DFT results

At the r2SCAN meta-GGA level, an Ag dopant on a Co site (Ag_Co) in CoAl₂O₄ (Fd-3m, No. 227) (1 of 8 replaced) shows a lattice parameter a of 8.125 angstrom, an average distance from the impurity site to the 4 nearest atoms of 2.138 angstrom and a relative change in volume per atom of 1.270 %.
According to DFT (PBEsol), a Fe dopant on a Ni site (Fe_Ni) in CoPt₂NiAl₄ (Amm2, No. 38) ((001) biaxial strain ε_∥ = +1.5% (ordered-cell indexing), 1 of 4 sublattice sites) has a D(E) averaged from about 0.4 eV below to about 0.4 eV above E_F of 0.481 states/eV per atom, a spin polarisation of the electronic states near the Fermi level of 0.52 %, a total magnetization of the cell of 0.918 Bohr magnetons and a largest local spin magnetic moment μ_spin of 0.789 Bohr magnetons.